Computed values

## wurtzite AlN [P63mc], S on N's site next to S on N's site, charge -1, spin 1/2, about Cs symmetry, nucleus: Al with 4 N at 1.88 to 1.91 Å, 3.27 Å from the atom with the most spin
hybrid DFT (HSE06) results
²⁷Al nuclear quadrupole coupling constant (NQCC): -2.78 MHz
EFG asymmetry (Vxx − Vyy)/Vzz: 0.86
site spin magnetisation (Voronoi-cell integration): 0.010 electrons
spin-up minus spin-down s occupation in the atom's PAW sphere: 0.004 electrons
spin-up minus spin-down p occupation in the atom's PAW sphere: 0.003 electrons
integrated d spin density inside the atomic PAW sphere: 0.001 electrons